{"formula": "LiLa₂AuO₂S₂", "sg": "P-4m2, no. 115", "xc": "SevenNet-0 (machine-learned potential)", "volume per atom [Å^3/atom]": 18.3}